PBEsol gives the orthorhombic PbPt2Sb (001) surface (space group Pmmn, no. 59) a workfunction of 4.06 eV.